Crystal, Symmetry, Case, Theory, Theoretical band gap Eg [eV]
hexagonal Al₃ZnCa₃Ge₂, P6̄2m, "(101̄0)-oriented surface, thickness t = 12.1 Å", r²SCAN+SOC, 0.00
orthorhombic Ni₂Fe, Cmcm, -, HSE, 0.00
CdBa, -, "(110) film, roughly 9 Å in thickness, outermost Ba sites occupied by Sr", LDA, 0.00
orthorhombic Hg₂Cd₃SeS₄, Imm2, -, HSE, 1.22
monoclinic Sn₂Zn₂Sr, P2₁/m, "(010)-oriented surface, thickness t = 9.0 Å", HSE, 0.00
BaLaGeSn, Amm2, -, GGA-PBEsol, 0.00
YLi₃As₂, -, "(10-10) film, film thickness ~11 Å, plane indexed on the ordered lattice", HSEsol, 0.62
tetragonal GaNiSc₂, P4/mmm, "(110)-oriented surface, thickness t = 4.5 Å", HSE, 0.00
tetragonal AuZr, P4/mmm, -, rSCAN, 0.00
PtTe₅, -, "(100) film, around 10 Å in thickness", HSE, 0.00
ZrCo2Al, Pm-3m, -, r²SCAN, 0.00
tetragonal Cu₄Sc₂Y₂O₄Te₃Se, I4mm, -, GGA-PBEsol, 0.62